N substituting for O (3-fold site) in ScIn2AlO6 [C2/m] (1 in 24) was studied in TM, where its total spin moment per cell equals 1.003 μB and its maximum local spin moment equals 0.544 μB.